| Compound | Symmetry | System | Method | Remark | Magnetic moment [μ_B/atom] |
|---|---|---|---|---|---|
| tetragonal iron antimonate (FeSbO₄) | I4₁md, no. 109 | +2.4% (001) biaxial strain | HSE03 | - | 0.0 |
| hexagonal As1 Fe1 Ni1 | P-62m, no. 189 | - | PBEsol | not the ground state | 0.5 |